First-principles data

With optB88-vdW//rev-vdW-DF2, we obtain for the elementary step CHNH2* + * → CNH2* + H* on Ni(111) (remark: not checked against measurements) a ΔE_rxn (species adsorbed separately) of -0.62 eV. Calculations on the reaction CH2C(C)N* → CH2CC* + N* on Si-terminated hexagonal MoSi2(10-11) with r2SCAN+rVV10//rev-vdW-DF2 (remark: not checked against measurements) yield a ΔE_rxn (species adsorbed separately) of 0.89 eV. Calculations on the reaction Ir(EtCp)(chd)* + O* → Ir(cyclo[CH2CHCHCHCHCH])(EtCp)* + OH* on Ir(211) (chd: 1,3-cyclohexadiene) with RPBE//rev-vdW-DF2 (remark: this method puts whole depositions too far uphill) yield a ΔE_rxn (species adsorbed separately) of -0.96 eV. Calculations on the reaction C2H3O2* + H* → AcOH at a full inhibitor layer of acetic acid (bound by AcOH + OH* → C2H3O2* + H2O; 5.4 per nm²) on a-Al2O3 with a surface OH coverage of 7.2 per nm² (1.11 nm² supercell) with r2SCAN+rVV10 (remark: this method missed its lab check on layers' densities and losses; one patch of a glass that a learned potential made; other bonds change too; the slab has a lower form) yield a reaction energy ΔE, products fully separated of 1.82 eV and a by-product desorption energy of 0.51 eV. With rev-vdW-DF2//r2SCAN+rVV10, we obtain for the reaction MoO2Br2 → MoO2Br* + Br* at a full inhibitor layer of acetylacetone (enol) (bound by Hacac → C5H7O2* + ½ H2; 3.3 per nm²) on bare Mo(110) (1.54 nm² cell) (remark: not checked against measurements; the inhibitors move aside, over an unknown barrier) a ΔE, separated reactants → adsorbed products of -0.95 eV. Calculations on CH3NC(CH3)(O)NCH3* → Me-amd* + O* on the Ru(10-11) surface (Me-amd: N,N'-dimethylacetamidinate) with optB88-vdW//rev-vdW-DF2 (remark: not checked against measurements) yield a ΔE_rxn (species adsorbed separately) of -1.18 eV. Calculations on the reaction C2H4(g) → C2H4* (addition to dangling bonds; one C atom bonds to each site) at two neighbouring rebonded atoms at a step's foot (bare Si and bare Si) on clean Si(001)-2×1 with rebonded SB steps (4.73 nm² cell) with rev-vdW-DF2//r2SCAN+rVV10 (remark: not checked against measurements; a structure isn't fully relaxed; its electronic state is in doubt; the steps were kept buckled, though a level form with spins is lower in some methods) yield a reaction energy with the separated reactants as the zero of energy, to the product of -2.27 eV. Calculations on the reaction Ge-H* + PCl3 → Ge-Cl* + PHCl2 on H/Ge(100)-(2×1) at one H per dimer atom (1.28 nm² supercell) with rev-vdW-DF2//r2SCAN+rVV10 (remark: not checked against measurements) yield a ΔE, separated reactants → adsorbed products of -0.70 eV, a reaction energy from the separated reactants to the separated products of -0.42 eV and a by-product desorption energy of 0.28 eV.